First-principles data

When decohesion at a (111) layer of sulfur atoms substituting for iridium in Ir (iridium) (Fm$\bar{3}$m) (S coverage 3.91 atoms nm⁻² or 1 per 4 primitive 1×1 cells, no net cell charge, cleavage through a 2.22 Å interlayer gap) is calculated with r2SCAN meta-GGA (remark: this method missed its lab check), the change in relaxed cleavage energy per sulfur atom (energy of segregation from the crystal to the cleaved surface, negative means embrittlement) is -2.57 eV and the relative change in relaxed cleavage energy compared with the pristine crystal is -32.0 %.